Relaxed structures from a DFT study of Ti on Ga's site at the perfect basal screw dislocation in GaN (P63mc)

They can include metastable forms and reference structures, such as a clean host or a free molecule. Learned potentials proposed many of the starting structures, and made any amorphous part.

The defect in the dipole's cell (Ga287N288Ti), relaxed in r2SCAN:
576
Lattice="16.6421 -15.5336 1.5917 16.5744 15.5336 -1.592 0 0 12.7345" pbc="T T T"
N 23.268 7.446 -0.678
Ga 10.365 8.082 -0.628
N 12.207 7.451 -0.475
Ga 21.429 8.096 -0.511
N 21.436 10.046 -0.493
Ga 12.21 10.667 -0.49
N 21.43 4.875 -0.398
Ga 12.22 5.5 -0.417
N 17.739 7.458 -0.406
Ga 15.898 8.091 -0.399
N 15.901 10.042 -0.403
Ga 17.74 10.68 -0.397
N 15.906 4.865 -0.312
Ga 17.74 5.509 -0.321
N 17.735 12.631 -0.324
Ga 15.898 13.265 -0.301
N 12.205 2.264 -0.183
Ga 21.393 2.926 -0.23
N 17.725 2.274 -0.132
Ga 15.892 2.916 -0.143
N 15.928 -0.318 0.138
Ga 17.755 0.328 0.114
N 21.445 -0.322 0.206
Ga 12.24 0.319 0.181
N 3.859 2.275 0.207
Ga 29.751 2.921 0.211
N 17.767 -2.903 0.325
Ga 15.928 -2.267 0.3
Ga 23.251 0.34 0.289
N 26.007 2.284 0.316
N 12.245 -2.917 0.391
Ga 21.458 -2.274 0.42
N 10.43 -0.323 0.378
Ga 10.413 -2.265 0.534
N 23.297 -2.895 0.628
Ga 7.61 2.903 0.561
N 7.613 4.854 0.611
N 10.404 -5.5 0.655
Ga 23.306 -4.853 0.655
Ga 26.036 5.509 0.656
N 27.012 -5.497 0.936
Ga 6.7 -4.845 0.941
N 9.43 7.444 0.949
Ga 24.197 8.095 0.891
N 6.691 -2.892 0.965
N 24.219 4.852 0.999
Ga 9.444 5.489 0.965
Ga 27.018 -2.273 1.053
Ga 24.179 2.908 1.093
N 20.501 7.462 1.095
Ga 13.135 8.086 1.123
N 13.138 10.036 1.106
Ga 20.505 10.682 1.115
N 28.851 -2.914 1.197
Ga 4.855 -2.269 1.175
N 27.025 -0.314 1.193
N 9.393 2.249 1.244
N 13.148 4.861 1.199
Ga 20.497 5.515 1.194
N 14.976 7.454 1.193
Ga 18.66 8.096 1.179
N 18.665 10.046 1.186
Ga 14.977 10.674 1.19
Ga 6.646 0.352 1.316
N 18.664 4.872 1.278
Ga 14.982 5.503 1.266
N 14.975 12.625 1.274
Ga 18.66 13.268 1.276
N 4.838 -0.319 1.389
N 32.534 -0.317 1.449
Ga 28.843 0.316 1.402
N 20.466 2.273 1.397
Ga 13.135 2.913 1.4
Ga 18.641 2.922 1.439
Ga 1.149 0.327 1.477
N 14.969 2.271 1.463
N 14.994 -13.264 1.719
N 18.684 -0.317 1.732
Ga 14.999 0.323 1.712
Ga 20.506 0.336 1.75
Ga 18.681 -12.612 1.75
N 13.175 -0.322 1.789
N 28.803 2.265 1.775
Ga 4.795 2.926 1.839
N 18.696 -10.662 1.911
Ga 15.022 -10.027 1.921
N 15.008 -2.909 1.908
Ga 18.689 -2.267 1.909
N 13.179 -10.672 1.988
Ga 20.535 -10.022 1.998
N 15.007 -8.08 1.992
Ga 18.694 -7.439 2.008
N 18.695 -5.489 1.999
Ga 15.009 -4.856 1.994
N 20.528 -2.903 2.012
Ga 13.17 -2.269 1.956
N 24.29 -0.31 2.021
Ga 9.445 0.321 1.961
N 6.59 2.243 2.024
Ga 26.99 2.929 1.973
N 20.532 -8.073 2.094
Ga 13.169 -7.443 2.063
N 13.17 -5.498 2.075
Ga 20.536 -4.856 2.072
N 9.462 -8.085 2.238
N 9.464 -2.905 2.167
Ga 24.244 -2.26 2.23
N 26.997 4.863 2.188
Ga 6.663 5.488 2.192
Ga 24.235 -7.451 2.3
N 24.241 -5.494 2.268
Ga 9.472 -4.852 2.26
N 7.634 -5.489 2.511
Ga 26.079 -4.86 2.515
Ga 7.641 -2.253 2.547
N 23.268 7.447 2.504
N 26.07 -2.905 2.602
N 10.389 4.852 2.597
Ga 23.264 5.498 2.602
Ga 10.365 8.081 2.555
N 12.207 7.451 2.708
Ga 21.429 8.096 2.673
N 21.436 10.047 2.69
Ga 12.211 10.665 2.693
N 3.923 -2.9 2.766
Ga 29.78 -2.274 2.816
N 7.687 -0.311 2.756
Ga 26.046 0.315 2.808
N 23.191 2.244 2.777
Ga 10.378 2.908 2.834
N 21.427 4.877 2.785
Ga 12.22 5.5 2.767
N 17.739 7.459 2.778
Ga 15.898 8.091 2.785
N 15.901 10.041 2.78
Ga 17.74 10.68 2.787
N 15.905 4.865 2.872
Ga 17.739 5.509 2.863
N 17.736 12.631 2.86
Ga 15.899 13.264 2.882
N 2.077 -0.315 3.043
N 29.78 -0.322 2.975
Ga 3.903 0.34 3.029
N 12.205 2.264 3.001
Ga 15.891 2.916 3.041
Ga 21.39 2.928 2.951
Ga 31.608 0.32 3.059
N 17.723 2.274 3.053
N 17.754 -13.26 3.318
Ga 15.928 -12.618 3.33
N 15.927 -0.318 3.322
Ga 17.754 0.328 3.299
N 21.444 -0.321 3.39
Ga 12.24 0.319 3.365
N 3.859 2.275 3.39
Ga 29.747 2.914 3.38
N 15.937 -10.67 3.498
Ga 17.775 -10.025 3.509
N 17.767 -2.903 3.509
Ga 15.928 -2.267 3.484
Ga 23.248 0.344 3.468
N 25.995 2.249 3.528
N 21.462 -10.657 3.591
Ga 12.257 -10.023 3.608
N 17.769 -8.076 3.593
Ga 15.931 -7.44 3.585
N 15.932 -5.492 3.587
Ga 17.771 -4.853 3.582
N 12.246 -2.917 3.574
Ga 21.458 -2.274 3.603
N 10.43 -0.323 3.562
N 12.24 -8.079 3.661
Ga 21.464 -7.444 3.701
N 21.468 -5.49 3.68
Ga 12.244 -4.861 3.674
Ga 10.413 -2.265 3.717
Ga 7.61 2.903 3.745
Ga 10.399 -7.443 3.819
N 10.404 -5.496 3.839
Ga 23.307 -4.852 3.838
N 23.297 -2.894 3.811
N 7.613 4.854 3.794
Ga 26.047 5.5 3.826
N 23.301 -8.09 3.871
N 27.013 -5.499 4.119
Ga 6.7 -4.843 4.125
N 6.691 -2.891 4.149
Ga 9.444 5.489 4.148
N 9.43 7.443 4.133
Ga 24.2 8.092 4.075
Ga 27.021 -2.274 4.235
Ga 24.21 2.907 4.239
N 24.22 4.855 4.178
N 20.501 7.462 4.279
Ga 13.136 8.084 4.307
N 13.14 10.034 4.29
Ga 20.505 10.682 4.299
N 28.854 -2.919 4.38
Ga 4.855 -2.268 4.359
N 27.037 -0.326 4.382
N 9.393 2.249 4.428
N 13.148 4.86 4.383
Ga 20.498 5.515 4.378
N 14.976 7.453 4.377
Ga 18.661 8.096 4.363
N 18.665 10.046 4.37
Ga 14.978 10.672 4.373
Ga 6.645 0.352 4.5
N 18.664 4.872 4.461
Ga 14.982 5.503 4.45
N 14.977 12.623 4.458
Ga 18.661 13.267 4.459
N 4.838 -0.318 4.573
N 32.537 -0.319 4.632
Ga 28.849 0.314 4.585
N 14.969 2.271 4.648
N 20.467 2.274 4.581
Ga 13.135 2.913 4.584
Ga 18.642 2.922 4.623
Ga 1.15 0.327 4.66
N 15 -13.265 4.903
Ga 18.681 -12.612 4.933
N 18.683 -0.317 4.916
Ga 14.999 0.323 4.896
Ga 20.505 0.337 4.933
N 13.175 -0.322 4.973
N 28.81 2.26 4.957
Ga 4.795 2.926 5.022
N 18.696 -10.662 5.094
Ga 15.018 -10.029 5.105
N 15.008 -2.908 5.092
Ga 13.17 -2.27 5.14
Ga 18.689 -2.267 5.093
Ga 9.445 0.321 5.145
Ga 26.987 2.909 5.128
N 13.18 -10.674 5.17
Ga 20.535 -10.022 5.181
N 15.008 -8.08 5.176
Ga 13.17 -7.442 5.247
Ga 18.694 -7.439 5.192
N 18.695 -5.489 5.183
Ga 15.009 -4.856 5.178
N 20.528 -2.904 5.195
N 24.295 -0.314 5.202
N 6.589 2.243 5.208
N 20.532 -8.073 5.278
N 13.171 -5.497 5.26
Ga 20.536 -4.857 5.255
N 9.464 -8.087 5.423
Ga 9.472 -4.852 5.445
N 9.463 -2.904 5.351
Ga 24.246 -2.262 5.412
N 26.997 4.849 5.368
Ga 6.663 5.488 5.376
Ga 24.235 -7.452 5.484
N 24.241 -5.495 5.451
N 7.634 -5.49 5.695
Ga 26.079 -4.863 5.697
Ga 7.641 -2.253 5.731
N 23.269 7.446 5.687
Ga 10.366 8.08 5.738
N 26.071 -2.91 5.784
N 10.389 4.852 5.781
Ga 23.268 5.494 5.779
N 7.687 -0.311 5.941
N 12.207 7.45 5.892
Ga 21.431 8.095 5.856
N 21.436 10.046 5.874
Ga 12.212 10.662 5.876
N 3.923 -2.901 5.95
Ga 29.783 -2.278 5.997
Ga 26.053 0.311 5.981
N 23.199 2.243 5.952
Ga 10.378 2.908 6.018
N 21.43 4.877 5.968
Ga 12.22 5.499 5.951
Ga 17.74 5.508 6.048
N 17.739 7.458 5.962
Ga 15.899 8.09 5.969
N 15.902 10.041 5.964
Ga 17.741 10.68 5.97
N 17.737 12.63 6.043
Ga 21.4 2.927 6.13
N 15.906 4.865 6.056
Ga 15.9 13.262 6.065
N 2.078 -0.316 6.227
N 29.788 -0.327 6.158
Ga 3.903 0.34 6.213
Ga 31.614 0.319 6.241
N 12.205 2.264 6.185
N 17.726 2.274 6.238
Ga 15.892 2.915 6.225
N 17.757 -13.26 6.502
Ga 15.93 -12.619 6.51
N 15.927 -0.318 6.506
Ga 12.24 0.319 6.549
Ga 17.755 0.328 6.483
N 21.446 -0.322 6.572
Ga 23.249 0.348 6.639
N 3.86 2.275 6.574
Ga 29.752 2.911 6.552
N 15.938 -10.67 6.681
Ga 17.775 -10.025 6.692
N 17.767 -2.903 6.692
Ga 15.928 -2.267 6.668
N 10.43 -0.323 6.746
N 26 2.244 6.723
N 21.462 -10.657 6.775
Ga 12.255 -10.031 6.787
N 12.24 -8.083 6.845
N 17.77 -8.076 6.777
Ga 15.932 -7.441 6.768
N 15.932 -5.493 6.771
Ga 17.771 -4.854 6.766
N 12.246 -2.917 6.758
Ga 21.459 -2.274 6.786
Ga 21.464 -7.444 6.884
N 21.467 -5.491 6.863
Ga 12.244 -4.862 6.858
Ga 10.413 -2.265 6.901
Ga 7.61 2.903 6.928
Ga 10.4 -7.445 7
N 10.404 -5.497 7.023
Ga 23.307 -4.853 7.02
N 23.297 -2.896 6.993
N 7.613 4.854 6.978
Ga 26.049 5.493 6.998
N 23.301 -8.091 7.054
N 27.013 -5.5 7.302
Ga 6.701 -4.845 7.309
N 6.691 -2.892 7.333
Ga 9.444 5.489 7.332
N 9.431 7.444 7.317
Ga 24.202 8.089 7.256
Ga 27.024 -2.284 7.412
Ga 24.217 2.906 7.412
N 24.223 4.854 7.361
Ga 4.855 -2.269 7.543
N 20.502 7.461 7.463
Ga 13.136 8.084 7.491
Ga 18.662 8.095 7.547
N 13.14 10.034 7.474
Ga 20.506 10.681 7.482
N 28.857 -2.922 7.563
N 27.045 -0.334 7.556
N 9.393 2.249 7.612
N 13.148 4.861 7.567
N 18.666 4.871 7.645
Ga 14.982 5.502 7.634
Ga 20.5 5.514 7.561
N 14.976 7.453 7.561
N 18.665 10.045 7.554
Ga 14.978 10.672 7.557
N 14.978 12.623 7.642
Ga 18.661 13.267 7.644
Ga 6.645 0.352 7.683
N 4.838 -0.319 7.757
N 32.539 -0.32 7.816
Ga 1.153 0.327 7.844
Ga 28.857 0.306 7.761
N 14.969 2.271 7.832
N 20.476 2.273 7.765
Ga 13.136 2.913 7.767
Ga 18.648 2.921 7.807
N 15.005 -13.266 8.087
Ga 18.682 -12.612 8.116
N 18.686 -0.317 8.099
Ga 14.999 0.323 8.08
Ga 20.509 0.336 8.116
N 28.822 2.252 8.138
N 13.176 -0.322 8.156
Ga 4.795 2.926 8.206
N 18.697 -10.662 8.278
Ga 15.018 -10.03 8.286
N 15.008 -2.909 8.275
Ga 13.17 -2.27 8.323
Ga 18.69 -2.267 8.276
Ga 9.445 0.321 8.328
Ga 27.008 2.905 8.284
N 13.181 -10.678 8.354
Ga 20.535 -10.022 8.365
N 15.008 -8.082 8.36
Ga 13.17 -7.445 8.428
Ga 18.694 -7.439 8.375
N 13.171 -5.499 8.444
N 18.696 -5.489 8.367
Ga 15.009 -4.857 8.362
Ga 20.537 -4.856 8.439
N 20.529 -2.903 8.379
N 24.294 -0.316 8.386
N 6.59 2.243 8.392
N 20.533 -8.073 8.462
N 9.464 -2.905 8.535
N 26.997 4.842 8.549
N 9.465 -8.091 8.606
N 24.241 -5.495 8.634
Ga 9.472 -4.853 8.628
Ga 24.244 -2.268 8.594
Ga 6.663 5.488 8.56
Ga 24.235 -7.452 8.667
N 7.635 -5.492 8.878
Ga 26.079 -4.865 8.88
Ga 7.641 -2.254 8.914
N 23.27 7.444 8.871
Ga 10.365 8.081 8.923
N 26.071 -2.91 8.965
N 10.389 4.852 8.964
Ga 23.267 5.493 8.959
Ga 21.431 8.094 9.039
N 3.923 -2.901 9.134
N 7.687 -0.311 9.124
Ga 26.051 0.28 9.137
N 23.219 2.245 9.149
Ga 12.22 5.5 9.134
N 12.207 7.451 9.076
N 17.739 7.458 9.146
N 15.901 10.041 9.148
N 21.437 10.045 9.058
Ga 12.212 10.663 9.06
Ga 29.783 -2.283 9.179
Ga 10.378 2.908 9.201
N 15.906 4.865 9.239
N 21.432 4.874 9.152
Ga 17.741 5.508 9.231
Ga 15.899 8.09 9.153
Ga 17.741 10.68 9.154
N 17.736 12.631 9.228
N 29.789 -0.328 9.341
Ga 21.406 2.925 9.315
Ga 15.899 13.263 9.25
N 2.077 -0.316 9.412
Ga 3.903 0.339 9.397
Ga 31.617 0.316 9.424
N 12.205 2.264 9.369
N 17.727 2.274 9.42
Ga 15.893 2.915 9.408
N 17.759 -13.261 9.687
Ga 15.933 -12.619 9.691
N 15.928 -0.318 9.689
Ga 12.24 0.319 9.733
Ga 17.756 0.328 9.666
Ga 29.764 2.91 9.724
N 21.449 -0.321 9.756
Ga 23.254 0.344 9.83
N 3.86 2.275 9.758
N 15.938 -10.671 9.865
Ga 17.776 -10.025 9.875
Ga 17.771 -4.854 9.95
N 12.245 -2.918 9.942
N 17.767 -2.903 9.876
Ga 15.928 -2.267 9.851
N 10.43 -0.323 9.929
N 26.037 2.246 9.933
N 21.462 -10.657 9.959
Ga 12.257 -10.032 9.966
N 12.24 -8.087 10.029
N 17.77 -8.076 9.96
Ga 15.932 -7.441 9.951
N 15.932 -5.493 9.955
N 21.468 -5.49 10.047
Ga 12.244 -4.862 10.041
Ga 21.459 -2.274 9.97
Ga 21.464 -7.444 10.068
Ga 10.413 -2.266 10.085
Ga 7.61 2.903 10.112
N 23.301 -8.09 10.238
Ga 10.401 -7.447 10.18
N 10.404 -5.5 10.207
Ga 23.307 -4.854 10.205
N 23.298 -2.896 10.177
N 7.613 4.854 10.162
Ga 26.04 5.495 10.168
Ga 24.2 8.088 10.441
N 27.013 -5.498 10.487
Ga 6.701 -4.846 10.492
N 6.691 -2.893 10.517
N 24.22 4.857 10.549
Ga 9.444 5.49 10.515
N 9.431 7.444 10.501
Ga 27.021 -2.289 10.595
Ga 24.179 2.912 10.64
N 20.502 7.461 10.646
N 28.856 -2.919 10.747
Ga 4.856 -2.269 10.726
N 27.038 -0.331 10.731
Ga 20.5 5.513 10.744
N 14.976 7.454 10.744
Ga 13.135 8.086 10.675
Ga 18.661 8.096 10.73
N 13.138 10.036 10.659
N 18.665 10.046 10.737
Ga 14.977 10.674 10.741
Ga 20.505 10.681 10.666
N 9.393 2.249 10.795
N 13.148 4.861 10.75
N 18.666 4.871 10.829
Ga 14.982 5.503 10.817
N 14.974 12.626 10.826
Ga 18.66 13.268 10.827
N 4.838 -0.319 10.941
Ga 28.856 0.288 10.94
Ga 6.646 0.352 10.867
N 20.475 2.273 10.946
N 32.536 -0.319 11.002
Ga 1.151 0.327 11.029
N 14.969 2.271 11.014
Ga 13.136 2.913 10.951
Ga 18.647 2.921 10.989
N 15.008 -13.268 11.271
Ga 18.681 -12.613 11.301
N 13.176 -0.322 11.34
N 18.686 -0.316 11.283
Ga 14.999 0.323 11.263
Ga 20.509 0.336 11.3
N 28.797 2.264 11.318
Ga 4.795 2.926 11.39
N 13.182 -10.682 11.537
N 18.697 -10.662 11.462
Ga 15.022 -10.029 11.469
Ga 20.535 -10.022 11.549
N 15.007 -8.082 11.544
Ga 15.009 -4.857 11.545
N 15.008 -2.909 11.459
Ga 13.17 -2.269 11.507
Ga 18.69 -2.267 11.46
Ga 9.445 0.321 11.512
Ti 26.966 2.895 11.496
N 20.533 -8.073 11.645
Ga 13.17 -7.443 11.61
Ga 18.694 -7.439 11.559
N 13.171 -5.499 11.628
N 18.696 -5.489 11.55
Ga 20.537 -4.856 11.623
N 20.529 -2.903 11.562
N 24.291 -0.315 11.574
N 6.59 2.243 11.575
N 9.464 -2.906 11.718
N 26.992 4.833 11.738
Ga 6.663 5.489 11.743
N 9.467 -8.097 11.79
N 24.241 -5.493 11.819
Ga 9.472 -4.853 11.811
Ga 24.242 -2.268 11.78
Ga 24.235 -7.451 11.851
N 7.636 -5.494 12.062
Ga 26.079 -4.861 12.067
Ga 7.641 -2.253 12.098
N 10.389 4.852 12.148
N 26.071 -2.904 12.152
Ga 23.265 5.498 12.151
N 3.923 -2.901 12.317
N 7.687 -0.311 12.307
Ga 26.047 0.267 12.331
N 23.201 2.244 12.34
Ga 29.78 -2.277 12.367
Ga 10.378 2.908 12.385
N 29.778 -0.319 12.527
N 2.077 -0.316 12.595
Ga 3.903 0.34 12.581
Ga 31.609 0.319 12.609
N 17.756 -13.26 12.871
Ga 15.93 -12.618 12.879
N 15.937 -10.67 13.049
N 21.462 -10.657 13.142
Ga 17.776 -10.025 13.06
N 17.77 -8.076 13.144
Ga 15.932 -7.44 13.135
N 15.932 -5.493 13.138
Ga 17.771 -4.853 13.133
Ga 12.273 -10.026 13.151
N 12.238 -8.088 13.211
N 21.468 -5.49 13.231
Ga 12.243 -4.861 13.224
Ga 21.464 -7.444 13.252
N 23.301 -8.09 13.422
Ga 10.398 -7.446 13.366
